At the DD-r2SCAN level, a native Hf interstitial in monoclinic hafnium dioxide in P21/c (net spin moment: 0 μB for charge 0, 1 μB for charge -1) (remark: a lower electronic state was found; the host also self-traps holes; such values missed their lab check) shows a classical (Franck-Condon) emission energy for radiative hole capture at charge -1 of 4.95 eV.